A neutral N-site vacancy (site 2 of 2) in β-silicon nitride (space group P6₃/m) (28-atom supercell) was studied in RPBE (remark: doubtful), where its net spin magnetization integrated over the cell equals 0.444 Bohr magnetons and its largest single-site spin moment (m_max) equals 0.127 Bohr magnetons.
A (100) slab of YAP (yttrium orthoaluminate) (8.0 Å thick layer) was studied in MACE-MPA-0 (machine-learned potential), where its surface energy γ equals 1.31 J/m^2.
Within DFT (LDA), a Hf dopant on an In site (site 1 of 2) in In₂AlP₃ (space group P3m1) (1 of 8 replaced) (remark: doubtful: the moment doesn't fit the electron count, so bands are partly filled on this k-mesh) is found to have a net spin magnetization integrated over the cell of 0.547 Bohr magnetons and a largest single-site spin moment (m_max) of 0.180 Bohr magnetons.
Within PW91, the TaGe₂Sb (11-20) surface (space group R3m) (7.3 Å thick layer) (remark: doubtful: it includes the strain energy of another functional's geometry) is found to have a surface energy γ of 0.54 J/m^2.
titanium trialuminide (space group C2/m) was studied in DFT (r2SCAN), where its density of states within about 0.4 eV of the Fermi energy equals 0.546 states/eV per atom.
The (001) surface of SrHfO3 (space group Pnma) (11.5 Å film) was studied in DFT (r2SCAN), where its surface energy γ equals 1.43 J/m^2.
Within DFT-PBEsol, the L21 Co₂FeAl (110) surface (8.0 Å thick layer) is found to have a density of states within about 0.2 eV of the Fermi energy of 0.727 states/eV per atom, a spin polarization near EF of -22.73 % and a largest single-site spin moment (m_max) of 2.687 Bohr magnetons.
Within TPSS, a neutral Si vacancy in SiO2 (space group I-4) (36-atom cell) is found to have a calculated width of the largest electronic gap close to EF of 4.044 eV and a calculated energy gap between occupied and unoccupied states of 4.044 eV. In the lab, undoped SiO2 (hexagonal, P3121) shows a band gap of 8.9 eV (direct).